Simulation summary

Q: What does r²SCAN+rVV10 with HSE06 band edges give for P4mm BaTiO3(110) on R-3m B(11-20)?
A: The valence offset (film less substrate) is -3.92 eV and the conduction offset (film less substrate) is -2.69 eV.

Task: estimate the r²SCAN+rVV10 with HSE06 band edges result for the InSe(0001) [P$\bar{6}$m2]/BaHI(001) [P4/nmm] heterojunction.
Answer: valence offset (film less substrate) 0.61 eV and conduction offset (film less substrate) -1.78 eV

Task: estimate the r²SCAN+rVV10 with HSE06 band edges result for R-3m BaNiF6(10-10) on I-42m Zr3GeO8(001).
Answer: valence offset (film less substrate) -2.38 eV and conduction offset (film less substrate) -4.12 eV

Task: estimate the r²SCAN+rVV10 result for F-43m InP(110) on F-43m AlSb(110).
Answer: valence offset (film less substrate) -0.71 eV

Task: estimate the r²SCAN+rVV10 with HSE06 band edges result for the BaGeF$_{6}$(11$\bar{2}$0) [R$\bar{3}$m]/CaB$_{2}$O$_{4}$(101) [Pbcn] heterojunction.
Answer: valence offset (film less substrate) -2.83 eV and conduction offset (film less substrate) -1.49 eV

Q: What does r²SCAN+rVV10 with HSE06 band edges give for the Sc$_{2}$Si$_{2}$O$_{7}$(010) [C2/m]/RbLuO$_{2}$(0001) [R$\bar{3}$m] heterojunction?
A: The valence offset (film less substrate) is -0.96 eV and the conduction offset (film less substrate) is 0.25 eV.

Task: estimate the r²SCAN+rVV10 with HSE06 band edges result for the NaScO$_{2}$(10$\bar{1}$4) [R$\bar{3}$m]/Y$_{2}$SiO$_{5}$(10$\bar{1}$) [C2/c] heterojunction.
Answer: valence offset (film less substrate) 0.74 eV and conduction offset (film less substrate) -0.03 eV

Task: estimate the r²SCAN+rVV10 with HSE06 band edges result for the MnF$_{2}$(100) [P4$_{2}$/mnm]/AlN(10$\bar{1}$0) [P6$_{3}$mc] heterojunction.
Answer: valence offset (film less substrate) -0.33 eV and conduction offset (film less substrate) -1.16 eV

Q: What does r²SCAN+rVV10 with HSE06 band edges give for the GeAsSe(001) [Pnna]/Li$_{2}$ZrF$_{6}$(20$\bar{2}$1) [P$\bar{3}$1m] heterojunction?
A: The valence offset (film less substrate) is 5.75 eV and the conduction offset (film less substrate) is -0.96 eV.

Task: estimate the r²SCAN+rVV10 with dielectric-dependent hybrid r²SCAN band edges result for the CuInS$_{2}$(103) [I$\bar{4}$2d]/AgAlS$_{2}$(103) [I$\bar{4}$2d] heterojunction (remark: not checked against measurements).
Answer: valence offset (film less substrate) 1.28 eV and conduction offset (film less substrate) -1.37 eV

Task: estimate the r²SCAN+rVV10 result for the InP(100) [F$\bar{4}$3m]/CuAlTe$_{2}$(001) [I$\bar{4}$2d] heterojunction, coincidence cell 2 (remark: not checked against measurements).
Answer: valence offset (film less substrate) -0.97 eV and conduction offset (film less substrate) -1.48 eV

Q: What does r²SCAN+rVV10 with dielectric-dependent hybrid r²SCAN band edges give for I-42d ZnSnAs2(100) on Fd-3m Ge(100), fit 3 (remark: this method missed its lab check)?
A: The valence offset (film less substrate) is -0.32 eV and the conduction offset (film less substrate) is -0.31 eV.

Q: What does r²SCAN+rVV10 with HSE06 band edges give for the Si$_{2}$N$_{2}$O(110) [Cmc2$_{1}$]/BaSb$_{2}$O$_{6}$(10$\bar{1}$1) [P$\bar{3}$1m] heterojunction?
A: The valence offset (film less substrate) is 2.00 eV and the conduction offset (film less substrate) is 3.79 eV.

Q: What does r²SCAN+rVV10 with HSE06 band edges give for the LaP(100) [Fm$\bar{3}$m]/HfS$_{3}$(001) [P2$_{1}$/m] heterojunction?
A: The valence offset (film less substrate) is 1.26 eV and the conduction offset (film less substrate) is -0.60 eV.

Task: estimate the r²SCAN+rVV10 with HSE06 band edges result for the SiGe(110) [F$\bar{4}$3m]/RbTbS$_{2}$(0001) [R$\bar{3}$m] heterojunction (remark: 4f levels left out).
Answer: valence offset (film less substrate) 0.16 eV and conduction offset (film less substrate) -1.96 eV

Q: What does r²SCAN+rVV10 with HSE06 band edges give for the ZnTe(110) [F$\bar{4}$3m]/AgAlTe$_{2}$(110) [I$\bar{4}$2d] heterojunction, coincidence cell 2 (remark: this method missed its lab check)?
A: The valence offset (film less substrate) is -0.08 eV and the conduction offset (film less substrate) is -0.01 eV.